Calculated properties

We ran ωB97M-V//ωB97X-D3(BJ) on the gas-phase dissociative electron attachment e⁻ + Mo(CO)5(NMe3) → Mo(CO)5⁻ + NMe3 (remark: not checked against measurements) and found that its thermochemical threshold energy at 0 K is -0.48 eV.
When substitutional Fe on the Hf site (Fe_Hf) in hafnon (hafnium orthosilicate) (charge 0, spin 3, about C1 symmetry) is calculated with PBEsol on HSE06 geometries (remark: the ground state is unsure; not a gapped ground state in this method), the net spin on all the Fe atoms is 4.12 electrons, the net spin on all the Hf atoms is 0.00 electrons, the net spin on all the O atoms is 1.85 electrons and the net spin on all the Si atoms is 0.03 electrons.
We ran HSE06 on r2SCAN+rVV10 geometries on terbium-doped tetragonal ZrO2 (space group P42/nmc) with Tb on 6.25% of its cation sites and compensating vacancies on 1.56% of its O sites (stress-free, one quasi-random Zr30Tb2O63 cell) (remark: not checked against measurements; 4f levels left out) and found that its calculated band gap (counting any defect levels) is 5.64 eV.
We ran r2SCAN on a perfect crystal of hcp Ru (pulled normal to (30-31) at 0 K with the lateral lattice held and no shear, in its smallest cell, which allows no slip) (remark: not checked against measurements) and found that its ideal tensile strength (the highest normal stress) is 49.3 GPa.